DFT results

YPdAu₄ [R3m] by r2SCAN-L -> volume per atom 19.4 Å³ per atom
CaAu₃Si [I4mm] by DFT (LDA) -> volume per atom 19.2 Å³ per atom